Computed values

Na2MgSc2Te5 [P3m1] | DFT-r2SCAN | net spin moment 0.00 μB per atom
Sn(OH)Br [I-4] | r²SCAN+rVV10 | theoretical Eg (direct) 3.28 eV